DFT results

The etch step (*Si)(*SiH)2SiF + H2O(g) → (*Si)(*SiH)SiF(OH) + *SiH2 (H2O breaking the Si-Si chain bond) on Si(110) surface with each topmost Si atom bonded to one H atom (cell area 1.25 nm²) was studied in transition-state theory on r2SCAN+rVV10 (remark: this method missed its lab check on barriers), where its log₁₀ of the barrier-crossing rate (s⁻¹ per free site) from the gas phase at 25 °C and 1 Torr equals -23.0, its log₁₀ of the barrier-crossing rate (s⁻¹ per free site) from the gas phase at 250 °C and 1 Torr equals -12.1, its log₁₀ of the barrier-crossing rate (s⁻¹ per free site) from the gas phase at 600 °C and 1 Torr equals -6.2, its decadic logarithm of the barrier-crossing rate constant in s⁻¹ from the adsorbed state at 25 °C equals -17.5 and its decadic logarithm of the barrier-crossing rate constant in s⁻¹ from the adsorbed state at 250 °C equals -5.5.